DFT results

| Formula | Space group | Theory | Magnetic moment [μB/atom] |
|---|---|---|---|
| Ni₂Pt | C2/m | r²SCAN | 0.7 |